Computed values

the reaction Si3H8* → SiH3SiH2* + SiH3* on Si-terminated PtSi(011) (axes b < a < c) precovered with 5.1 F per nm² (1.58 nm² cell) was studied in harmonic transition-state theory on RPBE//rev-vdW-DF2 (remark: it may split as it lands; the barrier may be too high, as the path starts above the reactants' lowest state; the surface itself rearranges; the layer rearranges into a higher form than its reference, and a lower one may exist; the reactant is unbound in this method, so this means little), where its log10(k_1/s⁻¹), forward step, T = 200 °C equals -24.0, its log10(k_1/s⁻¹), forward step, T = 300 °C equals -17.5 and its log10(k_1/s⁻¹), forward step, T = 400 °C equals -12.9.

Within DFT (r2SCAN), the Fᵢ-Si_C associate in 4H-SiC in P6₃mc (on the quasi-cubic site of C, net spin 1 μB at charge +2 and 0 μB at charge +1, in a metastable form at charge +1) (remark: one charge is never the lowest (negative U); one charge would lose its carrier to a band) is found to have a configuration-coordinate difference ΔQ between the q = +2 and q = +1 equilibrium geometries of 1.78 amu^½ Å and a largest shift in atomic position between the relaxed +2 and +1 charge states of 0.22 Å.

solid Dy(hfac)3(C4H6N2)2 (C4H6N2 has SMILES Cn1ccnc1) (molecular crystal, space group C2/c, 2 formula units per primitive cell, an ordered model of a disordered crystal) was studied in r2SCAN+rVV10//rev-vdW-DF2 (remark: the same calculation in rev-vdW-DF2 missed its lab check on differences between like compounds; melting and decomposition are ignored; the volume may be wrong, to judge by measurements; a very soft mode may overstate the entropy and pressure), where its log10 of the vapor pressure in Pa at 25 °C equals -9.9, its log10 of the vapor pressure in Pa at 75 °C equals -5.2, its log10 of the vapor pressure in Pa at 125 °C equals -1.7, its log10 of the vapor pressure in Pa at 175 °C equals 1.0 and its equilibrium sublimation temperature at p = 1 Torr equals 474 K.

A surface Mg atom (bonded to 5 O, and to F of the adsorbate; 1.1 Å below the adsorbate-free surface's top heavy atom; one of 3 alike) beside reacted CF2 (split into CHFO (with OH from the slab, with no bond to the surface) and F (on Mg)) on hydroxyl-terminated MgO(111) with 13.1 bridging OH groups per square nanometer (coverage 1.09 per nm²) was studied in PBEsol ΔSCF on r2SCAN+rVV10 geometries (remark: its lab check passed, but had no case like this; other products may be lower), where its Mg 2p3/2 core-level shift with respect to the substrate line equals 0.38 eV.

Within r2SCAN+rVV10, Hf₀.₅Zr₀.₅O₂ with the monoclinic P21/c structure and dual cation substitution by Zn (6.25%) and W (6.25%) (stress-free, one quasi-random Hf14Zr14Zn2W2O64 cell) is found to have an average effective coordination number of W of 6.3, a d_mean(W), bond length of 1.966 Å, an average effective coordination number of O of 3.3 and a d_mean(O), bond length of 2.112 Å.

Within HSE06 on r2SCAN geometries, an O atom (bonded to 1 Ga and 2 Zn; to 1 In, 1 Ga and 1 Zn without the defect; 2.12 Å from the defect) at an O vacancy (charge +2; the missing O was bonded to 1 In and 2 Zn; nearest metals Zn at 2.0 Å, In at 2.2 Å, Zn at 2.4 Å, Ga at 2.7 Å and Ga at 2.7 Å) in InGaZnO₄ in the amorphous phase (remark: such values missed their lab check; a learned potential made the glass) is found to have a C_Q(¹⁷O) of 5.67 MHz.

Within LAK on r2SCAN geometries, a Ga atom (bonded to 5 O; 2.39 Å from the defect) at interstitial H (charge -1; as a hydroxyl; nearest metals Ga at 2.4 Å, Ga at 2.4 Å, Ga at 2.7 Å, Zn at 2.8 Å and Ga at 3.1 Å) in a-Ga-Zn-O (cation ratio Ga:Zn = 2:1) (remark: such values missed their lab check; a learned potential made the glass; metals trap two of the electrons; includes a lasting rearrangement of the glass) is found to have a ⁷¹Ga quadrupolar coupling constant C_Q of -20.1 MHz.

Zn on Ga's site next to a vacancy of P in zinc-blende GaP in F-43m (charge 0, atom: Ga with 3 P at 2.39 to 2.47 Å and 1 Ga at 3.07 Å, 2.0 Å from the defect) was studied in PBEsol ΔSCF on r2SCAN geometries (remark: such values missed their lab check, which had only other elements; one k-point can split like atoms by about 0.3 eV), where its Ga 2p binding energy shift with respect to the pristine bulk equals -0.17 eV.